Computed values

crystal & symmetry & system & theory & energy relative to the C2 order with 75% unlike pairs [meV/atom] \\
\hline
ordered Ge$_{0.5}$Si$_{0.5}$O$_{2}$ & C2, monoclinic & C2 configuration, 38% heteroatomic pairs & MACE-MPA-0 (machine-learned potential) & -9.504 \\